DFT results

amorphous In-Zn oxide (In:Zn = 1:2), In atom (bonded to 6 O; 3.70 Å from the defect) at an O vacancy holding two H (charge +2; as one H on metal and a hydroxyl; the missing O was bonded to 1 In and 3 Zn; nearest metals Zn at 1.7 Å, In at 1.9 Å, Zn at 2.2 Å, Zn at 2.7 Å and In at 3.3 Å) / LAK on r2SCAN geometries (remark: such values missed their lab check, which had only other elements; a learned potential made the glass; the sign means little, as η is near 1) / quadrupole coupling C_Q of ¹¹⁵In -101 MHz